Calculated properties

Ta2CuAl (Pmmm)
functional: DFT-PBE
formation energy: -0.06 eV/atom

Na3LiI4 (No. 215)
functional: PW91
formation energy: -1.35 eV/atom